Computed values

According to PBEsol, CoPt2Ni3 [P-3m1] has an incompressibility of 243 GPa.
At the PBEsol level, CaOF [C2/m] shows an incompressibility of 92 GPa.
At the PBEsol level, ScZrZn2 [P4/mmm] shows an incompressibility of 99 GPa.
According to PBEsol, Fe2NiAs [I-4] has an incompressibility of 180 GPa.
According to PET-MAD-S 1.6 (machine-learned potential), Ga2Mg3Bi3 [Fmmm] has an incompressibility of 42 GPa.
According to PBEsol, BaCa3Se4 [P4/mmm] has an incompressibility of 47 GPa.
According to PET-OMAD-S (machine-learned potential), Mg3TiRh4 [R-3m] has an incompressibility of 140 GPa.
At the rVV10 level, HfSnTe2 [P4mm] shows an incompressibility of 41 GPa.
At the MACE-MPA-0 (machine-learned potential) level, Y6NiSi2 [P-62m] shows an incompressibility of 61 GPa.
At the PBEsol level, Li2CdSiTe3Se [Cm] shows an incompressibility of 31 GPa.
According to PET-OMAD-S (machine-learned potential), Hf3ZnP [Cmcm] has an incompressibility of 121 GPa.
According to vdW-DF2, AsP3 [P-1] has an incompressibility of 26 GPa.
According to rVV10, Bi2SSeI2 [Pm] has an incompressibility of 19 GPa.
At the SevenNet-l3i5 (machine-learned potential) level, HfZr3S6 [C2/m] shows an incompressibility of 72 GPa.
According to PBEsol, Li2BaAsP [Fmm2] has an incompressibility of 45 GPa.
According to PBEsol, Rb2TiF5 [Immm] has an incompressibility of 38 GPa.
At the PBEsol level, Cs2GeBr4ClI [I4mm] shows an incompressibility of 11 GPa.
According to rev-vdW-DF2, ZrHf2SeS5 [Cm] has an incompressibility of 37 GPa.
At the PET-MAD-S 1.6 (machine-learned potential) level, Pd8Al2Sb [C2/m] shows an incompressibility of 138 GPa.
At the PBEsol level, TiWO5 [Cm] shows an incompressibility of 150 GPa.
According to PBEsol, V2Pd3 [I4/mmm] has an incompressibility of 216 GPa.
According to PBEsol, CsK2Au2 [Cmc21] has an incompressibility of 12 GPa.
At the PET-OMAD-S+D3(BJ) (machine-learned potential) level, Hf3PtSe8 [C2/m] shows an incompressibility of 41 GPa.
At the PET-OMat-S (machine-learned potential) level, Mn4Co5Ni [P4/mmm] shows an incompressibility of 167 GPa.
At the PBEsol level, GaAl3As2Sb2 [Cm] shows an incompressibility of 61 GPa.
At the SevenNet-l3i5 (machine-learned potential) level, MgBe2Zn2S5 [R3m] shows an incompressibility of 77 GPa.
At the PBEsol level, TiTaMoCo [F-43m] shows an incompressibility of 218 GPa.
According to Stillinger-Weber (force field), ZnCd5Se3TeS2 [Pm] has an incompressibility of 57 GPa.
At the PET-MAD-S 1.6 (machine-learned potential) level, Al2Ga3N3As2 [C2] shows an incompressibility of 122 GPa.
According to PET-OMat-S (machine-learned potential), HgSnBi2 [R-3m] (remark: doubtful: it relaxed to a cell whose proportions differ from the given one's by over 8%) has an incompressibility of 38 GPa.
At the CHGNet 0.3.0 (machine-learned potential) level, SrCrO4 [Imma] shows an incompressibility of 26 GPa.
According to PBEsol, BaMg2P2O8 [P-3] has an incompressibility of 74 GPa.